{"compound": "Ag2GeHgSe3Te", "space_group": "P1, #1", "system": "neutral vacancy on the silver sublattice (VAg)", "method": "r2SCAN+rVV10", "change in net magnetic moment per vacancy [Bohr magnetons]": 0.00}